Computed values

Ni3Au in Pm-3m; MACE-MPA-0 (machine-learned potential); formation energy: 0.10 eV/atom
Mg4MnCd3S4Te4 in Cm, +4.5% uniaxial strain along [010], other dimensions held; PBEsol+DMFT; largest long-lived d-shell local moment in the paramagnetic state: 4.838 μB; max. d-shell μ_inst: 4.855 μB
AlGaSnBi2 in P4/nmm; r2SCAN-L (remark: doubtful: it includes the strain energy of another functional's geometry); formation energy: 0.23 eV/atom
CuGa2PS2 in I-4m2; PET-MAD-S 1.6 (machine-learned potential); B0: 77 GPa
Zr2AuAl3 in R-3m; MS2; formation energy: -0.68 eV/atom
Sr3Sc2ZrO9 in P-3m1; PBEsol; formation energy: -3.02 eV/atom
NaAlTiSe4 in I-4; PBEsol; elastic stiffness c33: 15.85 GPa; elastic stiffness c44: 4.23 GPa; median of the energy distribution of optical transitions: 3.805 eV; Poisson's ratio (Voigt–Reuss–Hill average): 0.372; vL (polycrystal): 2.475 km s⁻¹; polycrystalline shear wave velocity: 1.118 km s⁻¹
Sc5SeS4 in Immm, -0.5% uniaxial strain along [100]; r2SCAN; a: 3.700 angstrom; unit-cell edge length b: 5.268 angstrom; lattice parameter c: 18.64 angstrom; crystallographic density Dx: 3.947 g/cm3; mean NN distance: 2.596 angstrom; shortest S–neighbor distance in the first coordination shell: 2.566 angstrom